Calculated properties

When the recoil ejection of F from the surface of amorphous HfO2 with 6.7 OH per nm², then modified (added HF: 0.8 per nm²) (kick along the outward normal to the F atom, which has 1 F-Hf bond to the surface and lies 0.48 Å below the highest atom, 1.19 nm² cell at 0 K) is calculated with r2SCAN molecular dynamics (remark: not checked against measurements; the fragment may still share charge with the slab where its flight was stopped; a learned potential made the glass), the min. recoil energy required for ejection is 8.50 eV and the ratio of threshold recoil energy to frozen-atom removal energy is 1.16. When the third transition state in the aqueous cleavage of the Si-Si bond of SiH2(OH)-SiH3 (a cluster model of silicon) by HF2⁻ with NH4⁺ (3 further explicit waters, etchant at 1 mol/L, its parts already together, associative path; at this point: Si-Si breaks) is calculated with ωB97M-V/SMD//B3LYP-D4, the WBI(Si–Si_leaving) is 0.33, the net atomic charge of the silicon centre from intrinsic atomic orbitals is 1.33 e and the IAO partial charge of the leaving silicon atom is -0.18 e. We ran harmonic transition-state theory on r2SCAN+rVV10//rev-vdW-DF2 on the reaction Ru(PhEt)(chd)* → Ru(PhEt)* + chd* on Ru(10-15) precovered with 11.8 H per nm² (1.69 nm² cell, PhEt: ethylbenzene, chd: 1,3-cyclohexadiene) (remark: the same calculation in rev-vdW-DF2 missed its lab check on clean surfaces' barriers; the barrier may be far too high, as the top wasn't joined to the reactant; any barrier to entering the layer is left out; no saddle, as the path falls straight to the products; may be too fast, as any rise to the separated fragments isn't counted) and found that its common logarithm of the reaction probability per surface collision from the gas phase at 300 °C, layer blocking not included is 0.0. We ran optB88-vdW on rev-vdW-DF2 geometries on an ordered monolayer of the carboxylic acid C12H22O2 (R-COOH → RCOO* + ½ H2, R = undec-10-enyl) on bare Ta(110) (5.21 molecules per nm², 2 per cell) (remark: not checked against measurements; a carboxylate has bent over, and binds through its carbon too) and found that its grafting energy per molecule from the vapour onto the ungrafted surface (favourable when negative) is -4.30 eV. We ran harmonic transition-state theory on RPBE//rev-vdW-DF2 on the reaction Co(CH3N(CH3)CH2CHN(CH3)CH3)Cl2* → CoCl2* + CH3N(CH3)CH2CHN(CH3)CH3* on Co/Si-terminated CoSi2(110) (remark: the barrier may be too low, as DFT didn't follow the whole path) and found that its 200 °C forward rate constant, log10(k/s⁻¹) is 11.0, its 300 °C forward rate constant, log10(k/s⁻¹) is 11.4, its 400 °C forward rate constant, log10(k/s⁻¹) is 11.7 and its lg(k_rev/s⁻¹) at 300 °C, site-normalised, unit coverages is 2.9. We ran DD-RSH-CAM on a Nb_Al center in α-aluminium trifluoride (No. 167) and found that its PL FWHM (300 K, hole capture, initial charge 0) is 0.90 eV. When an O vacancy holding one H in amorphous In-Sb oxide (In:Sb = 5:1) (mean over sites) is calculated with HSE06 (relaxed in HSE06) (remark: a learned potential made the glass; not checked against measurements; leaves out levels buried in the valence band, so may be too shallow; some of its traps are shallow in r2SCAN, and may ionise in a larger cell), the E_d − E_C (filled KS defect level), q = -1 is -0.96 eV. We ran ωB97M-V//r2SCAN+rVV10 on the reaction N2H4(g) → NH2* + NH2* (dissociative adsorption; NH2 goes to the Ga atom and NH2 to the N atom) at two top atoms that face each other across a trough (bare Ga and bare N) on clean GaN(10-10) surface (1.32 nm² cell) (remark: not checked against measurements) and found that its E_ads before reaction (negative = bound) is -2.11 eV and its energy of reaction, from isolated reactants to product is -1.65 eV. When the aqueous cleavage of the Si-O bond of Si(CH2OH)(OH)2-OSiH3 (a cluster model of a low-k film or a silane's monolayer) by F⁻ (3 further explicit waters, etchant at 1 mol/L, associative path) is calculated with r2SCAN-D4/SMD//B3LYP-D4 (remark: this method missed its lab check; the change with temperature is unreliable), the decadic logarithm of the Eyring–Polanyi rate per bond in s⁻¹ at 80 °C with etchant at 1 mol dm⁻³ is 4.6. We ran PBEsol on r2SCAN+rVV10 geometries on a shorted capacitor of wurtzite Al0.67Sc0.33N (0001) between Mo(110) electrodes (8 cation planes thick, ordered alloy with zigzag chains of the rarer cation, bcc Mo strained to fit the film, single domain, with 1/3 F added for each outermost cation at its top interface, at the top electrode) (remark: the same calculation in r2SCAN+rVV10 missed its lab check; an interface reacted; includes any change in the interface's bonding) and found that its change in electron barrier height on polarisation reversal (pointing away from the electrode minus towards it) is -0.26 eV. When an O atom (bonded to 2 In, 1 Ga and 1 Zn; 3.49 Å from the defect) at an O vacancy (charge 0; the missing O was bonded to 4 In; nearest metals In at 2.0 Å, In at 2.1 Å, In at 2.2 Å, In at 2.6 Å and Ga at 3.5 Å) in amorphous multicomponent oxide with In, Ga and Zn cations in a mole ratio of 3:1:2 is calculated with HSE06 on r2SCAN geometries (remark: such values missed their lab check; a learned potential made the glass; includes a lasting rearrangement of the glass), the ¹⁷O quadrupolar coupling constant C_Q is 2.53 MHz. When C on O's site next to Fe on Ga's site in β-Ga2O3 (C2/m) (charge +3, spin 2, on the Ga site with 6 O at a mean 2.00 Å and the O site with 3 Ga at a mean 1.87 Å, about Cs symmetry, nucleus: Ga with 4 O at 1.79 to 1.92 Å, 2.8 Å from the atom with the most spin, mean of 2 alike) is calculated with HSE06 (remark: the isotropic part lacks core polarization), the principal value of A(⁶⁹Ga) closest to zero is 0.57 MHz, the gallium-69 hyperfine parameter along the principal axis of second-strongest coupling is 0.67 MHz and the ⁶⁹Ga A-tensor eigenvalue of largest magnitude is 2.83 MHz. When the reaction Ni(CH2CHCH2)2* → Ni(CH2CHCH2)(CH2CCH2)* + H* on Ni-terminated δ-Ni2Si(100) (axes b < a < c) precovered with 7.6 H per nm² (1.05 nm² cell) is calculated with RPBE//rev-vdW-DF2 (remark: the layer rearranges into a higher form than its reference, and a lower one may exist; the barrier may be too low, as DFT didn't follow the whole path), the activation energy from the adsorbed reactant is 1.10 eV and the energy of the activated complex relative to the reactant in the gas phase is 0.40 eV. We ran r²SCAN on the P21/c monoclinic phase of HfO2 with Er dopants at 6.25% of cation sites and charge-neutralizing O vacancies at 1.56% of sites (clamped to the polar phase's (111) plane at +2% biaxial strain, in its own lowest orientation, one quasi-random Hf30Er2O63 cell) (remark: not checked against measurements) and found that its relative energy (polar Pca2_1 film = 0) is -7.1 meV per formula unit. When a Mn_Zr center in m-zirconium(IV) oxide (charge 0, spin 3/2, about C1 symmetry, nucleus: Zr with 7 O at 2.06 to 2.28 Å, 3.3 Å from the atom with the most spin) is calculated with DD-PBE0 on HSE06 geometries (remark: hardly checked against measurements for such a metal; the isotropic part lacks core polarization), the axial hyperfine parameter b of ⁹¹Zr (defined by A∥ = a + 2b) is -0.47 MHz. When the gas-phase reaction Ru(C2H5)Cp(CO)2 + Si(OH)2(OSiH3)2 → Ru(OSi(OH)(OSiH3)2)Cp(CO)2 + C2H6 (second reactant: a molecular model of a geminal silanol; surface modeled: silica) is calculated with PW6B95-D3(BJ)//ωB97X-D3(BJ) (remark: not checked against measurements), the ΔH_rxn at 298 K is -30.6 kJ/mol.